PBE+D3 gives GaAlN2 [P3m1] a calculated smallest valence-to-conduction band gap at the same k-point of 2.975 eV.
DFT (PBE) predicts that LiNiO$_{2}$ [P4/mmm] has a density ρ of 5.029 g/cm³ and a mean distance to the closest neighbouring atom of 1.920 angstrom. Measurements on LiNiO2 (layered, R-3m) find a density of 4.7 g/cm³.